We ran r²SCAN+rVV10 on HoOCl (P4/nmm) and found that its bulk modulus B0 is 92 GPa.
We ran r²SCAN on Nb2BaO6 (C2221) and found that its bulk modulus B0 is 97 GPa.
When SnSc2MgO6 (R-3) is calculated with r²SCAN, the bulk modulus B0 is 124 GPa.
We ran r²SCAN+rVV10 on SnMgK2Se4 (I-42m) and found that its bulk modulus B0 is 26 GPa.
We ran r²SCAN+rVV10 on TlPO2F2 (Cmcm) and found that its bulk modulus B0 is 23 GPa.
When HgLi2GeSe4 (Pna21) is calculated with r²SCAN+rVV10, the bulk modulus B0 is 36 GPa.
We ran r²SCAN on Pt2FeLi (P4/mmm) and found that its bulk modulus B0 is 119 GPa.
We ran r²SCAN on RuPt4 (P4/nmm) and found that its bulk modulus B0 is 284 GPa.
When Pd3NiCsTe2 (Amm2) is calculated with r²SCAN, the bulk modulus B0 is 37 GPa.
As measured, SiC (phase not stated) has a bulk modulus of 227 GPa. We ran r²SCAN on 2H-SiC (P63mc) and found that its bulk modulus B0 is 228 GPa.
We ran r²SCAN on MoVO5 (Pnma) and found that its bulk modulus B0 is 82 GPa.
We ran r²SCAN on Sc2Pt3Te3 (Imm2) and found that its bulk modulus B0 is 90 GPa.
When GaSi2C4P (I-42m) is calculated with r²SCAN, the bulk modulus B0 is 222 GPa.
We ran r²SCAN on AlTc (P4/mmm) and found that its bulk modulus B0 is 185 GPa.
We ran r²SCAN on NbGe2 (P6222) and found that its bulk modulus B0 is 155 GPa.
When Au3TaTe4 (P-43m) is calculated with r²SCAN+rVV10, the bulk modulus B0 is 32 GPa.
We ran r²SCAN on SrZnSi (P-6m2) and found that its bulk modulus B0 is 55 GPa.
We ran r²SCAN on SnHf2O5 (P-1) and found that its bulk modulus B0 is 90 GPa.
When ZnAu2LaBa (Pmmn) is calculated with r²SCAN, the bulk modulus B0 is 50 GPa.
When AlCo4Fe3 (Im-3m) is calculated with r²SCAN, the bulk modulus B0 is 202 GPa.
We ran PBEsol on Th2GeTe (R-3m) and found that its bulk modulus B0 is 87 GPa.
When Sc3Ge6SbTe12 (P-1) is calculated with r²SCAN+rVV10, the bulk modulus B0 is 37 GPa.
When ordered CdTe0.5S0.5 (R3m) is calculated with r²SCAN, the bulk modulus B0 is 47 GPa.
When Ta3LiN4 (Pm-3m) is calculated with r²SCAN, the bulk modulus B0 is 324 GPa.
We ran r²SCAN+rVV10 on BaRh2Sb2 (Pnma) and found that its bulk modulus B0 is 66 GPa.
When Sr21B6N20 (P1) is calculated with r²SCAN, the bulk modulus B0 is 62 GPa.
When SnSbSe2S2 (P-3m1) is calculated with r²SCAN+rVV10, the bulk modulus B0 is 34 GPa.
We ran r²SCAN on BaNaB5O9 (P21/c) and found that its bulk modulus B0 is 36 GPa.
We ran r²SCAN on InLaN2 (R-3m) and found that its bulk modulus B0 is 146 GPa.
We ran r²SCAN on TiZr2C3 (P-3m1) and found that its bulk modulus B0 is 237 GPa.
We ran PBEsol on ReTi2N4 (P4/nmm) and found that its bulk modulus B0 is 261 GPa.
We ran r²SCAN on ordered W0.75Mo0.25C (Fmm2) and found that its bulk modulus B0 is 395 GPa.